Simulation summary

compound  symmetry  system  theory  remark  result
isolated neutral Mo–Sb diatomic system  -  head-on impact, CM-frame energies, lowest electronic state obtained  scalar-relativistic CCSD(T)  not checked against measurements  r_min(E = 1 eV) 2.028 angstrom; r_min(E = 3 eV) 1.934 angstrom; r_min(E = 100 eV) 1.225 angstrom; r_min(E = 300 eV) 0.954 angstrom; r_min(E = 1000 eV) 0.705 angstrom; r_min(E = 3000 eV) 0.504 angstrom
AlCu  C2/m  point defect Co_Cu, Cu(4i) site with dNN = 2.38 Å (to Al), cell angle β = 125°  r2SCAN + defect scattering theory  not checked against measurements  Δρ0,avg/c in the dilute limit 4.86 μΩ cm per at.%; a-axis residual resistivity per atomic percent in the dilute limit 5.59 μΩ cm per at.%; residual resistivity increase per at.% of defects along [010], dilute limit 4.00 μΩ cm per at.%; specific residual resistivity along the c axis (dilute limit) 4.42 μΩ cm per at.%
amorphous InGa₃Zn₂O₈ capped with amorphous Al₂O₃  -  O atom (bonded to 1 Al at 1.84 Å and 2 In at 2.09 to 2.17 Å; 1.9 Å into the amorphous InGa3Zn2O8 from the interface) in a stack  HSE06 hybrid DFT  one small model of the interface  q_IAO(O) in the ground state -0.86 e
Si  -  (Al_Si + Crᵢ) complex, charge +1, spin 2, about Cs symmetry, nucleus: Si with 4 Si at 2.33 to 2.36 Å, 4.86 Å from the atom with the most spin, mean of 2 alike  r2SCAN on HSE06 geometries  -  N↑ − N↓ in the atom's Voronoi cell 0.010 electrons
an O vacancy with added 2 H near the interface of amorphous SiO2 on amorphous InGaZnO4  -  5.6 Å into the amorphous SiO2 from interface 1  HSE06 hybrid DFT  one site in one model; the passivant doesn't stay bonded at the defect; this method missed its lab check  one third of the trace of the 29Si hyperfine tensor A, atom with the most spin, charge state +3 -1321.1 MHz
gaseous Ru(EtCp)(CO)  -  name: carbonyl(ethylcyclopentadienyl)ruthenium  ωB97X-D3(BJ)  -  q_Hirshfeld(Ru) 0.26 e; Hirshfeld charge on the EtCp ligand -0.10 e; Hirshfeld (stockholder) charge of bound CO -0.17 e; Hirshfeld spin on Ru 0.74; Hirshfeld spin population on the ethylcyclopentadienyl ligand 0.14; Hirshfeld fragment spin population ρ_spin of the carbonyl ligand 0.12
Co grown pseudomorphically on Pt(110)  -  -  DFT (PBEsol)  the same calculation in r2SCAN+rVV10 missed its lab check on wetting  incremental formation energy per atom of layer 1 vs. unstrained bulk metal (negative values indicate wetting) -0.02 eV; change in surface energy on adding the first monolayer, relative to the bulk metal -0.03 J/m²; Eb per atom at 1 ML vs. free atoms (positive = bound) 5.84 eV; energy per atom for the first ML to go subsurface, under the outermost substrate layer 0.11 eV
the reaction SiFCH3* → CH3* + SiF* on Si-terminated tetragonal MoSi2(112)  -  -  RPBE//rev-vdW-DF2  -  energy barrier for the surface reaction from the adsorbed initial state 1.21 eV
LuSi  Cmcm  no deviation from stoichiometry  RPBE + transition-state theory with r2SCAN vibrations  the same calculation in r2SCAN missed its lab check on diffusion in compounds; a lower path may exist  Ea of Lu net-transport diffusivity (not tracer) at 300 °C, ∥ c 3.96 eV; log₁₀ of the c-axis Lu diffusivity for net mass transport (not the tracer diffusivity) in cm²/s at 100 °C -54.1; log₁₀ of the c-axis Lu diffusivity for net mass transport (not the tracer diffusivity) in cm²/s at 300 °C -35.4; log₁₀ of the c-axis Lu diffusivity for net mass transport (not the tracer diffusivity) in cm²/s at 400 °C -30.2
GaN  -  point defect Irᵢ, most stable configuration of each charge state  HSE06 hybrid DFT  not checked against measurements  lowest principal value of the defect elastic dipole, q = +3, Fermi energy at the valence-band maximum (expansion positive) 10.1 eV; median eigenvalue of Pij for q = +3 and EF = Ev (positive = lattice expansion) 25.5 eV; largest elastic dipole eigenvalue at charge +3, Fermi energy at the valence-band maximum (positive if the lattice expands) 25.5 eV
gaseous Hf(OEt)3  -  name: triethoxohafnium  ωB97M-V//ωB97X-D3(BJ)  -  Hf(5d) character of the hole left by vertical ionisation 54 %; Hf(6s) character of the hole left by vertical ionisation 41 %; proportion of the orbital losing an electron on vertical ionization that is not described by the free atoms' occupied shells 4 %; r.m.s. radius of the orbital that loses an electron on vertical ionisation 1.7 angstrom
initially clean m-ZrO₂(1̄11) with an adsorbed HCl density of 10.5 × 10¹⁴ cm⁻²  -  surface unit cell of 1.33 nm²  r2SCAN+rVV10  a rebuilt layer, which a real surface needn't reach; from a provisional projection  bond-averaged Cl-Zr ICOHP for added Cl atoms with Zr coordination number 1 -3.38 eV; ICOBI_avg (Cl–Zr) for added Cl with 1 Cl–Zr bonds 0.55
am-InGaZnO₄  -  O atom (bonded to 1 In and 2 Ga; 3.49 Å from the defect) at interstitial H (charge -1; as a hydroxyl; nearest metals In at 2.6 Å, Zn at 2.6 Å, Ga at 2.7 Å, In at 2.7 Å and In at 2.7 Å)  HSE06 on r2SCAN geometries  such values missed their lab check; a learned potential made the glass; metals trap two of the electrons, and in HSE06 such forms are almost never as stable as charge +1  ¹⁷O C_Q -4.09 MHz
electron-impact cracking of HNCO gas to NCO⁺ + H + 2e⁻  -  parent molecule: isocyanic acid  B2GP-PLYP-D3(BJ)//ωB97X-D3(BJ)  this method's mean absolute error is over its lab check's limit  reaction threshold energy from thermochemistry at 0 K 16.44 eV
gas-phase dissociation Pt(MeCp)Me → PtMe + MeCp  -  -  PBE0-D3(BJ)//ωB97X-D3(BJ)  not checked against measurements; a ground state's spin is unsure  bond cleavage energy at 0 K 2.41 eV
Si-doped Σ7 (0001) twist grain boundary of hcp Ru  -  sitting substitutionally on Ru positions, solute excess counted as 0.75 solute atoms per nm²  PBEsol + Landauer transport  the same calculation in r2SCAN missed its lab check on pure metals' clean boundaries; may not be converged  RA_doped − RA_clean 0.012 fΩ m²; resistance-area product 0.637 fΩ m²; average electron reflection coefficient 51.6 %; conductance per area from the Landauer formula 0.8107 ×10¹⁵ S/m²
breaking of the silicon-silicon bond in SiH₂(OH)-SiF₃ (a molecular model of silicon) by HF under aqueous conditions  -  3 additional explicit water molecules, 1 M etchant, associative mechanism  r2SCAN-D4/SMD//B3LYP-D4  this method missed its lab check  free energy of the pre-reaction complex with respect to the isolated reactants at 25 °C 15.4 kJ/mol; G_rel of the 1st TS (Si–F formation with 2-fold H transfer, 25 °C, separated reactants as reference) 25.8 kJ/mol; ΔG of the first intermediate (adduct) vs. separated reactants at 25 °C 16.7 kJ/mol; ΔG‡ of TS2 (Si–Si scission, 25 °C) measured from the separated reactants 45.2 kJ/mol; ΔG of the second intermediate vs. separated reactants (bond broken, new group bound to the center, 25 °C) 33.4 kJ/mol; third transition-state free energy at 25 °C for silicon–oxygen bond formation with hydrogen transfer, referenced to infinitely separated reactants 10.9 kJ/mol
electron-impact cracking of GaHI gas to GaH⁺ + I + 2e⁻  -  -  B2GP-PLYP-D3(BJ)//ωB97X-D3(BJ)  not checked against measurements  reaction threshold energy from thermochemistry at 0 K 10.14 eV
gas-phase dissociative ionization e⁻ + CF3CH=CHF → CF3⁺ + CHF=CH + 2 e⁻  -  parent molecule: (E)-1,3,3,3-tetrafluoropropene  CCSD(T)//ωB97X-D3(BJ)  -  reaction threshold energy from thermochemistry at 0 K 13.82 eV
polycrystalline MnP-type NiSi interconnect line with no liner  -  trench AR 2, 295 K, non-specular walls, grains one line-width long  LAK + a Boltzmann-Landauer line model  not checked against measurements; some of the line model's inputs missed their lab checks; the grain boundaries' resistance may not be converged; the grain boundaries' resistance may depend on the cell  R/L at 8 nm trench width 3880 Ω/μm; R/L at 10 nm trench width 2090 Ω/μm; R/L at 15 nm trench width 692 Ω/μm; R/L at 20 nm trench width 323 Ω/μm; R/L at 50 nm trench width 32.8 Ω/μm
bare platinum(111)  -  (1-ethyl-1,4-cyclohexadiene)(ethylbenzene)ruthenium adsorbed, surface cell area 1.07 nm², p = 10 Pa  transition-state theory on rev-vdW-DF2//r2SCAN+rVV10  this method missed its lab check on desorption; crowded by its periodic images; its electronic state is in doubt; the adsorbed molecule has a nearly broken bond  log10 of the equilibrium fractional coverage by the intact molecule at 250 °C, ignoring reactions 0.0
InSe monolayer supported on a polar α-In₂Se₃-like Al₂Te₃ monolayer  -  1×1-on-1×1 interface, polar layer strained to the common lattice, its dipole toward InSe relative to its dipole pointing away  HSE06-D3(BJ) on r2SCAN+rVV10 geometries  not checked against measurements  area-normalized energy change 1.06 meV/Å²; change in the electric potential rise from the lower to the upper vacuum region 2.921 V
H⁻ + CH₃CFCH channel in DEA to gaseous CH₃CF=CH₂  -  parent molecule: 2-fluoropropene  CCSD(T)//ωB97X-D3(BJ)  not checked against measurements  reaction threshold energy from thermochemistry at 0 K 4.18 eV
the aqueous cleavage of the Ge-N bond of Ge(OH)3-NHGeH3 (a cluster model of germanium oxynitride) by H3PO4  -  3 further explicit waters, etchant at 1 mol/L, associative path  r2SCAN-D4/SMD//B3LYP-D4  this method missed its lab check  effective activation Gibbs energy at 25 °C (maximum rise above the lowest preceding minimum, reactants included) 44.7 kJ/mol; log₁₀(k_TST/s⁻¹) per bond (25 °C, [etchant] = 1 M) 5.0
amorphous Al2O3 with 7.2 OH per nm²  -  reaction OH* + FC6H4NH2 → C6H5FN* + H2O, 1.11 nm² cell  r2SCAN+rVV10  this method missed its lab check on barriers; one patch of a glass that a learned potential made; the slab has a lower form  surface reaction barrier starting from the adsorbed state 1.56 eV; TS energy relative to separated reactants 0.12 eV
aqueous oxidation of the Si-H bond of Si(OH)-H on an edge of a ten-atom cage cut from silicon and capped with H, as on a (100) face (a cluster model of silicon) by peracetic acid  -  3 additional explicit water molecules, 1 M etchant, stepwise oxidation  ωB97M-V/C-PCM//B3LYP-D4  this method missed its lab check; the change with temperature is unreliable  log₁₀(k_TST/s⁻¹) per bond (80 °C, [etchant] = 1 M) -5.0
Si₂W  I4/mmm  free-standing [100] nanowire (d = 0.8 nm), W₄Si₈ per period, 12 atoms in total  r2SCAN meta-GGA  this method missed its lab check on elements' work functions  work function 4.63 eV
MoO₂I₂ + HCOOH → MoO₂(HCOO)I + HI (gas-phase protonolysis)  -  -  ωB97X-D3(BJ)  -  ΔSr(T = 298 K, P = 1 bar) -21.5 J/(mol K); ZPE correction to ΔH_rxn -13.3 kJ/mol
polar orthorhombic Hf₀.₅Zr₀.₅O₂ (space group Pca2_1) with 12.5% of the cations replaced by Sc and 12.5% by Ta  -  zero stress, single Hf₁₂Zr₁₂Sc₄Ta₄O₆₄ SQS, single domain, axis 1 ∥ long axis, axis 3 ∥ P (fluorite reference)  HSE06 hybrid DFT  not checked against measurements  C11 330 GPa; C22 402 GPa; C33 394 GPa; C23 125 GPa; C13 87 GPa; C12 124 GPa
tricarbonyl(2,3-dimethylbutadiene)ruthenium adsorbed on bare θ-TaN(0001), ending in Ta  -  coverage 1.12 × 10¹⁴ cm⁻², molecular state  r2SCAN+rVV10  the surface is metastable, as it has a lower form  adsorbate net charge from Bader analysis -4.36 e; change in surface work function due to the adsorbate -1.39 eV
gas-phase dissociative ionization e⁻ + SnCl3(NHMe) → SnCl2(NHMe)⁺ + Cl + 2 e⁻  -  -  r2SCAN-D4//ωB97X-D3(BJ)  not checked against measurements  reaction threshold energy from thermochemistry at 0 K 11.41 eV
monoclinic (P21/c) ZrO₂ with Gd on 6.25% and Sc on 6.25% of cation sites and compensating vacancies on 3.12% of O sites  -  zero pressure, one Zr₂₈Gd₂Sc₂O₆₂ SQS  HSE06 hybrid DFT  not checked against measurements  short lattice constant of the pseudocubic cell 5.184 angstrom; intermediate pseudocubic lattice constant 5.204 angstrom; longest pseudocubic lattice constant 5.326 angstrom